{"formula": "Sr5Se7", "sg": "P-1", "xc": "r2SCAN+rVV10", "bulk modulus [GPa]": 38}
{"formula": "Mo4MnSiB2", "sg": "I4/mcm", "xc": "r2SCAN", "bulk modulus [GPa]": 265}
{"formula": "HgAl2Te4", "sg": "I-4", "xc": "r2SCAN+rVV10", "bulk modulus [GPa]": 34}
{"formula": "HfZr2NiAu2Al3", "sg": "Amm2", "xc": "r2SCAN", "bulk modulus [GPa]": 149}